DFT results

SrMg2Pb2 (I4/mmm) by PET-MAD-S 1.6 (machine-learned potential) -> lowest zone-center optical phonon frequency (negative if imaginary) 30.62 cm^-1
Hf₃TaC₄ (P4/mmm) by PET-MAD-S 1.6 (machine-learned potential) -> Voigt–Reuss–Hill shear modulus 168.2 GPa, Hill-averaged Young's modulus 405.3 GPa, C11 444.3 GPa, C12 167.2 GPa, C13 75.39 GPa, C33 537.5 GPa
Ga₂BP₃ (P3m1) by revTPSS (remark: doubtful: it includes the strain energy of another functional's geometry) -> E_form -0.15 eV per atom
2H-NbS₂, +2.4% biaxial strain in the (0001) plane, other dimensions held by HSE06+D3(BJ) -> D(E) averaged from about 0.2 eV below to about 0.2 eV above E_F 0.791 states/eV per atom, energy difference ΔE with respect to the unstrained lattice 17.48 meV atom⁻¹, direction-averaged in-plane stress σ_ip (positive for tension) 5.998 GPa